DFT results

- NaCl-type magnesium selenide, potassium substitutional on magnesium: r²SCAN, against HSE06's band edges (remark: with a trapped carrier that spread in a larger cell) acceptor energy level E$_A$ measured from the top of the valence band 0.47 eV, depth of the defect's deepest level from the nearer band edge 0.47 eV
- tetragonal Al2 Ni1 (#139): DFT (r2SCAN) bulk modulus 125 GPa
- rhombohedral Sn1 Ta8(10$\bar{1}$0) surface (#148): DFT (r2SCAN) (remark: on (10−10), with the saddle 0.68 eV below the gas) kinetic barrier to dissociative adsorption of H$_2$O gas with the r2SCAN meta-GGA 0.00 eV
- monoclinic Ir1 Si24 Ta11 (#5): DFT (r2SCAN) bulk modulus 197 GPa
- monoclinic Ba2 O5 U1 (#15): DFT (r2SCAN) net magnetization 0.00 Bohr magnetons per atom
- triclinic Ag1 Ga1 Se5 Zn3(021) surface (#1): r²SCAN+rVV10 (remark: a learned potential puts a cut that couldn't be used 0.06 J/m² lower) semi-local DFT electron affinity (EA) 4.44 eV, semi-local DFT ionization potential (IP) 5.85 eV
- tetragonal Ag1 Fe3 Pt4(201) surface (#123), slab: large: DFT (r2SCAN) N adsorption energy (r2SCAN) 0.23 eV, O adsorption energy (r2SCAN) -0.06 eV, r²SCAN adsorption energy difference ΔE_N* − ΔE_O* 0.288 eV
- FeNiPt2 (P4/mmm), (212) surface: DFT (r2SCAN) surface energy per unit area 2.12 J/m²
- orthorhombic Hf1 Mn1 Si1(101) surface (#62): RPBE (remark: on (101), O next to Hf, H to Hf and Mn) ΔE‡(H$_2$O* dissociation, RPBE) 0.27 eV, H$_2$O dissociation TS energy (RPBE) -0.45 eV
- tetragonal Ge1 Nb1 Ru2 (#139): DFT (r2SCAN) theoretical density 10.37 g/cm³, E$_{hull}$ (compound itself excluded from the hull) 79 meV per atom, E$_{coh}$ per atom 6.06 eV atom⁻¹, density of states at the Fermi level 0.65 per eV per atom
- triclinic Cu8 Pb1 S12 Si3 (#1): B3LYP calculated band gap 1.00 eV
- monoclinic Hf1 N4 Sc5 (#12): DFT (r2SCAN) rigidity modulus 109 GPa, Young's modulus 264 GPa